- O_i point defect near the interface of a-Al2O3 on a-InGaZn4O7, 7.0 Å into the amorphous InGaZn4O7 from interface 2, bonded to 1 In + 3 Zn at charge +2, bonded to 1 Ga + 2 In + 1 Zn at charge -2: HSE06 (remark: one site in one model; the defect moves or rebonds away from this site; not converged with the cell's size; this method missed its lab check) spacing of the (q/q−1) and (q+1/q) charge transition levels, U_eff = ε(q/q−1) − ε(q+1/q), at q = -1 -1.04 eV
- interstitial O near the interface of HfO2/SiO2 on Si(001), 0.6 Å into the Si from interface 1, the upper (001) face of Si against SiO2, bonded to 2 Si at charge 0, bonded to 2 Si at charge -2: HSE06 (remark: one site in one model; not converged with the cell's size; this method missed its lab check) spacing of the (q/q−1) and (q+1/q) charge transition levels, U_eff = ε(q/q−1) − ε(q+1/q), at q = -1 -3.61 eV
- N_O defect in amorphous InGaZnO4 with a low mass density of 5.53 g cm⁻³, at an O site originally bonded to Ga at 1.81 Å, Ga at 1.90 Å, In at 2.14 Å: HISS (remark: a learned potential made the glass; not checked against measurements, and a related check on crystals missed; a single hole may be bound too weakly; one site in one model) U_eff 1.20 eV
- N on O's site in amorphous Ga-Zn oxide (Ga:Zn = 5:1), at an O site originally bonded to Ga at 1.82 Å, Ga at 1.84 Å, Ga at 1.95 Å: HSE06 (remark: a learned potential made the glass; not checked against measurements, and a related check on crystals missed; a single hole may be bound too weakly; one site in one model; may include the glass's own relaxation; includes a lasting rearrangement of the glass) U_eff -0.83 eV
- interstitially incorporated O2 molecule in amorphous-phase In2O3, at a site beside a void where it rests at charge 0 as a triplet O2 molecule, with O bonded to no metal, and O bonded to no metal: DD-PBE0 (remark: a learned potential made the glass; not checked against measurements, and a related check on crystals missed; one site in one model) U_eff 0.44 eV
- interstitial H near the interface of amorphous Al2O3 on β-Ga2O3(-201), 0.0 Å into the β-Ga2O3 from interface 2, bonded to 1 O at charge +1, bonded to 1 Ga at charge -1: HISS (remark: one site in one model; the H stays a proton, with its electrons on the stack's own atoms; its depth differs with its charge; the same calculation in HSE06 missed its lab check) spacing of the (q/q−1) and (q+1/q) charge transition levels, U_eff = ε(q/q−1) − ε(q+1/q), at q = 0 -2.28 eV
- near-interface Ge vacancy in SiO2/Si0.75Ge0.25(001) (Si0.75Ge0.25 pseudomorphic to Si), 0.5 Å into the Si0.75Ge0.25 from interface 1, at a site bonded to 1 Ge + 3 Si: HSE06 (remark: one site in one model; includes a wider rearrangement of the stack; a lower state of another sort isn't counted; this method missed its lab check) spacing of the (q/q−1) and (q+1/q) charge transition levels, U_eff = ε(q/q−1) − ε(q+1/q), at q = -1 -0.08 eV
- N on O's site in amorphous Ga2O3, at an O site originally bonded to Ga at 1.82 Å, Ga at 1.87 Å, Ga at 2.16 Å: r²SCAN (remark: a learned potential made the glass; not checked against measurements, and a related check on crystals missed; a single hole may be bound too weakly; one site in one model) U_eff 0.00 eV
- interstitial O in amorphous Ga-Zn oxide (Ga:Zn = 1:5), at a site where it rests at charge 0 as a peroxide ion, with O bonded to Zn at 1.90 Å, Zn at 1.97 Å, and O bonded to Zn at 2.07 Å, Zn at 2.08 Å: HSE06 (relaxed in HSE06) (remark: a learned potential made the glass; not checked against measurements, and a related check on crystals missed; one site in one model) U_eff -1.24 eV
- N vacancy near the interface of Si3N4 on polar Al0.25Ga0.75N surfaces, 1.8 Å into the amorphous Si3N4 from interface 2, the N face, (000-1), of Al0.25Ga0.75N against Si3N4, at a site bonded to 3 Si: TASK (remark: one site in one model; the carrier is trapped on other atoms nearby; the same calculation in HSE06 missed its lab check) spacing of the (q/q−1) and (q+1/q) charge transition levels, U_eff = ε(q/q−1) − ε(q+1/q), at q = +1 1.57 eV, spacing of the (q/q−1) and (q+1/q) charge transition levels, U_eff = ε(q/q−1) − ε(q+1/q), at q = 0 -1.93 eV
- Si_2O≡Si dangling bond near the interface in Si(001)/SiO2/Hf0.5Zr0.5O2, 0.6 Å into the Si from interface 1, the upper (001) face of Si against SiO2: r²SCAN (remark: one site in one model; the same calculation in HSE06 failed its lab check) spacing of the (q/q−1) and (q+1/q) charge transition levels, U_eff = ε(q/q−1) − ε(q+1/q), at q = 0 0.95 eV
- near-interfacial nitrogen vacancy in the Si3N4/Si(001) system, 0.3 Å into the amorphous Si3N4 from interface 1, at a site bonded to 3 Si: r²SCAN (remark: one site in one model; a nearby site is lower; a lower state of another sort isn't counted; the carrier is trapped on other atoms nearby; the defect moves or rebonds away from this site; not converged with the cell's size; the same calculation in HSE06 missed its lab check) spacing of the (q/q−1) and (q+1/q) charge transition levels, U_eff = ε(q/q−1) − ε(q+1/q), at q = 0 0.55 eV
- a Si vacancy near the interface of SiO2 on Si(110), 8.6 Å into the Si from interface 1, at a site bonded to 4 Si: HSE06 (remark: one site in one model; this method missed its lab check) spacing of the (q/q−1) and (q+1/q) charge transition levels, U_eff = ε(q/q−1) − ε(q+1/q), at q = +1 0.22 eV, spacing of the (q/q−1) and (q+1/q) charge transition levels, U_eff = ε(q/q−1) − ε(q+1/q), at q = 0 0.68 eV, spacing of the (q/q−1) and (q+1/q) charge transition levels, U_eff = ε(q/q−1) − ε(q+1/q), at q = -1 0.15 eV
- peroxide defect formed by hole self-trapping (charge state +2) in amorphous In-Ga-Zn-O (In:Ga:Zn = 1:3:2), on atoms within a few Å of an O site at the top of the valence band, originally bonded to Ga at 1.82 Å, Zn at 1.91 Å, Zn at 2.07 Å: HSE06 (remark: a learned potential made the glass; not checked against measurements, and a related check on crystals missed; a single hole may be bound too weakly; one site in one model) U_eff -0.81 eV
- self-trapped holes (a peroxide at charge +2) in amorphous In-Ga-Zn oxide (In:Ga:Zn = 2:1:3), on atoms within a few Å of an O site at the top of the valence band, originally bonded to Zn at 2.00 Å, Zn at 2.00 Å, Zn at 2.05 Å, In at 2.14 Å: HSE06 (relaxed in HSE06) (remark: a learned potential made the glass; not checked against measurements, and a related check on crystals missed; one site in one model) U_eff -0.58 eV
- O vacancy near the amorphous HfO2/amorphous Al2O3 interface, 5.2 Å into the amorphous HfO2 from interface 2, at a site bonded to 4 Hf: TASK (remark: one site in one model; a lower structure may be missing; the same calculation in HSE06 missed its lab check) spacing of the (q/q−1) and (q+1/q) charge transition levels, U_eff = ε(q/q−1) − ε(q+1/q), at q = +1 -0.14 eV
- substitutional N at the O site in a-InGaZnO with In:Ga:Zn = 1:1:2, at an O site originally bonded to Zn at 1.97 Å, Zn at 2.07 Å, In at 2.13 Å, In at 2.29 Å: HSE06 (remark: a learned potential made the glass; not checked against measurements, and a related check on crystals missed; a single hole may be bound too weakly; one site in one model) U_eff 0.10 eV
- O vacancy near the amorphous Al2O3/amorphous InGa3Zn2O8 interface, 5.2 Å into the amorphous Al2O3 from interface 1, at a site bonded to 4 Al: r²SCAN (remark: one site in one model; a lower structure may be missing; the same calculation in HSE06 missed its lab check) spacing of the (q/q−1) and (q+1/q) charge transition levels, U_eff = ε(q/q−1) − ε(q+1/q), at q = +1 0.11 eV
- O interstitial in amorphous In-Zn-O (In:Zn = 5:1), at a site where it rests at charge 0 as a peroxide ion, with O bonded to In at 2.16 Å, In at 2.24 Å, and O bonded to In at 2.16 Å, In at 2.28 Å: r²SCAN (remark: a learned potential made the glass; not checked against measurements, and a related check on crystals missed; a single hole may be bound too weakly; one site in one model; includes a lasting rearrangement of the glass) U_eff -0.42 eV
- peroxide defect formed by hole self-trapping (charge state +2) in amorphous In-Ga-Zn-O (In:Ga:Zn = 4:1:1), on atoms within a few Å of an O site at the top of the valence band, originally bonded to Zn at 1.98 Å, In at 2.05 Å, In at 2.13 Å: DD-PBE0 (remark: a learned potential made the glass; not checked against measurements, and a related check on crystals missed; a single hole may be bound too weakly; one site in one model) U_eff -1.61 eV
- interstitial H near the interface of SiO2 on the polar faces of GaN, 2.2 Å into the GaN from interface 2, the N face, (000-1), of GaN against SiO2, bonded to 1 N at charge +1, bonded to 3 Ga at charge -1: HISS (remark: one site in one model; the same calculation in HSE06 missed its lab check) spacing of the (q/q−1) and (q+1/q) charge transition levels, U_eff = ε(q/q−1) − ε(q+1/q), at q = 0 -2.88 eV
- O-site N in amorphous In-Ga mixed oxide ([In]:[Ga] = 1:2), at an O site originally bonded to Ga at 1.87 Å, Ga at 1.88 Å, Ga at 2.04 Å: HSE06 (remark: a learned potential made the glass; not checked against measurements, and a related check on crystals missed; a single hole may be bound too weakly; one site in one model) U_eff -0.04 eV
- O_i point defect near the interface of a-Al2O3 on a-InGaZnO4, 0.5 Å into the amorphous InGaZnO4 from interface 1, bonded to 1 O at charge +2, bonded to 2 Ga + 1 Zn at charge -2: HISS (remark: one site in one model; includes a wider rearrangement of the stack; the defect moves or rebonds away from this site; the same calculation in HSE06 missed its lab check) spacing of the (q/q−1) and (q+1/q) charge transition levels, U_eff = ε(q/q−1) − ε(q+1/q), at q = 0 0.86 eV
- O interstitial in amorphous In-Ga-Zn-O (In:Ga:Zn = 3:1:1), at a site where it rests at charge 0 as a peroxide ion, with O bonded to In at 2.23 Å, In at 2.26 Å, and O bonded to In at 2.08 Å, Ga at 2.14 Å: HSE06 (relaxed in HSE06) (remark: a learned potential made the glass; not checked against measurements, and a related check on crystals missed; one site in one model) U_eff -1.01 eV